* clean (111) surface of iridium, band of the antisymmetric C-H stretch of CH3 bonded to N (mixed with the C-H stretch of CH3 bonded to N; the 2nd highest in wavenumber of 3 such; 9 modes per cell) at the reacting site after the step Ti(NMe2)4 → Ti(NMe2)3* + NMe2*, 1.0 nm² cell: r²SCAN+rVV10 (remark: such values missed their lab check in r2SCAN+rVV10; the product may have lower forms) harmonic wavenumber of the lowest mode in the band 2985 1/cm, ν̃_harm of the band's highest-wavenumber component 3071 1/cm
* α-cristobalite SiO2(101) with 4.9 single silanols per nm², band of the umbrella of CH3 bonded to Si (2 modes per cell) at the reacting site after the step O-H* + SiMe3(OEt) → O-SiMe2(OEt)* + CH4, 1.6 nm² cell: r²SCAN+rVV10 (remark: such values missed their lab check in r2SCAN+rVV10; the product may have lower forms) harmonic wavenumber of the lowest mode in the band 1275 1/cm, ν̃_harm of the band's highest-wavenumber component 1282 1/cm